First-principles data

1. uncovered (111) face of iridium, surface Ir atom (bonded to 9 Ir, and to Cl and Ta of the adsorbate; 0.1 Å above the adsorbate-free surface's top heavy atom; one of 2 alike) beside the adsorbed product of the step TaCl5 → TaCl4* + Cl*, coverage 0.98 per nm²: PBEsol ΔSCF on r²SCAN+rVV10 geometries (remark: its lab check passed, but had no case like this; the product may have lower forms) Fermi-referenced Ir 4f7/2 XPS binding energy calibrated to a single measured peak 60.51 eV, Ir 4f7/2 binding energy shift relative to the substrate peak -0.30 eV